{"compound": "Y₆Cu₆InGe₂", "space_group": "C2/m", "method": "r2SCAN", "density [g/cm³]": 6.448, "mean distance to the nearest neighbour [Å]": 2.688, "lattice constant a [Å]": 8.289, "lattice constant b [Å]": 13.43, "lattice constant c [Å]": 5.514, "β of the conventional cell [°]": 99.54}
{"compound": "Mg3CdHf4Pt6", "space_group": "Pm", "method": "r2SCAN", "density [g/cm³]": 13.14, "mean distance to the nearest neighbour [Å]": 2.716, "lattice constant a [Å]": 7.799, "lattice constant b [Å]": 4.531, "lattice constant c [Å]": 7.864, "β of the conventional cell [°]": 109.7}